## CoAl (cobalt aluminide), (110) surface slab, thickness ≈ 10 Å, Hf substituted for the outermost Al
DFT (PBE) results
work function Φ: 4.07 eV

## TaNb5N6 in P-62m, (10-10) surface, 4.4 Å thick film
DFT (r2SCAN) results
work function Φ: 3.83 eV

## Li2Mg in Cmcm, (100) surface, 9.8 Å film
PBE+D3(BJ) results
work function Φ: 3.70 eV

## RuIrCo3 in I4mm, (110) surface, 7.4 Å thick film
DFT (PBE) results
work function Φ: 4.71 eV

## In (indium) in Im-3m, (001) surface, 11.2 Å thick film
DFT (LDA) results
work function Φ: 4.06 eV
experiment: In (I4/mmm): work function = 4.09 eV (polycrystal, photoelectric effect)

## HfTiN in Cmmm, (010) surface, 7.5 Å film
r²SCAN+rVV10 results
work function Φ: 3.65 eV

## half-Heusler ZrPtSn, (110) surface, 11.3 Å thick film
DFT (PBE) results
work function Φ: 4.12 eV

## lautite (CuAsS), (010) surface, 7.7 Å thick film
vdW-DF-C09 results
work function Φ: 5.17 eV

## fcc titanium, (110) surface, 11.5 Å thick film
DFT (PBEsol) results
work function Φ: 3.39 eV
experiment: Ti (P63/mmc): work function = 4.45 eV (photoelectric)

## BiTaSe4 in Cm, nanosheet, 1L
DFT (PBE) results
work function Φ: 5.50 eV

## PbSiGe2 in Pmn2_1, (010) surface, 8.5 Å thick film
DFT (PBEsol) results
work function Φ: 3.97 eV

## Ta (tantalum) in Im-3m, (110) surface, 11.6 Å thick film
MS2 results
work function Φ: 4.85 eV
experiment: work function = 4.95 eV (bcc, single crystal, (110) face)

## SnBiSbS4, neutral Sb vacancy in a sheet, 28-atom cell
DFT (PBEsol) results
remark: doubtful
work function Φ: 5.51 eV

## Hf4Al2CN in P-3m1, (11-20) surface, 8.0 Å thick film
vdW-DF-C09 results
work function Φ: 2.91 eV

## HfMoN2 in P-6m2, (11-20) surface, 4.4 Å film
DFT (PBE) results
work function Φ: 3.92 eV

## rhombohedral bismuth, (0001) surface, 7.7 Å thick film
DFT (PBE) results
work function Φ: 3.93 eV
experiment: Bi (R-3m): work function = 4.22 eV (relatively uncertain, photoemission)